When an O atom (bonded to 1 In and 2 Ga; 2.94 Å from the defect) at an O vacancy holding two H (charge 0; as two H on metals; the missing O was bonded to 1 In and 2 Ga; nearest metals Ga at 2.0 Å, Ga at 2.0 Å, In at 2.4 Å, Zn at 2.9 Å and Zn at 3.0 Å) in am-InGaZnO4 is calculated with r²SCAN (remark: such values missed their lab check; a learned potential made the glass), the nuclear quadrupole coupling constant C_Q of ¹⁷O is 5.74 MHz and the quadrupolar asymmetry parameter η_Q is 0.30.